Simulation summary

formula; space group; functional; remark; formation energy referenced to the Pmc21 phases of Cu2ZnSnS4 and Ag2ZnSnS4 [meV/atom]
CuAg3Zn2Sn2S8; P1; PBEsol+D3; doubtful: it includes the strain energy of another functional's geometry; -0.541